DFT results

| compound | system | functional | remark | Δ_rE for separately adsorbed species [eV] |
|---|---|---|---|---|
| elementary step *CH3CH2OH → *CH3CHOH + *H on Ir(111) in the presence of 1.9 adsorbed MeCp per nm² | 1.61 nm² cell | optB88-vdW//rev-vdW-DF2 | not checked against measurements | -0.13 |